{"compound": "Y3Sc2AlN6", "space_group": "Cmmm, No. 65", "method": "HSE06", "density [g cm⁻³]": 5.084, "mean nearest-neighbour distance [angstrom]": 2.250, "unit-cell edge length a [angstrom]": 4.682, "unit-cell parameter b [angstrom]": 14.01, "cell length c [angstrom]": 4.658, "average nearest-neighbor distance at the 6-coordinate Al site [angstrom]": 2.271}